* amorphous InGaZnO4, Zn atom (bonded to 5 O; to 4 O without the defect; 3.74 Å from the defect) at an O vacancy (charge +2; the missing O was bonded to 3 In and 1 Zn; nearest metals In at 2.2 Å, In at 2.4 Å, Zn at 2.5 Å, In at 2.5 Å and Zn at 3.1 Å): DFT-r2SCAN (remark: not checked against measurements; a learned potential made the glass; without the cell's charged background, about 0.2 eV higher per unit of positive charge; with the core hole its sign may differ) initial-state Zn 1s core-level binding energy shift relative to the Zn average in the defect-free film -0.61 eV, Zn 1s binding energy shift without final-state effects, relative to the same atom in the absence of the defect -0.10 eV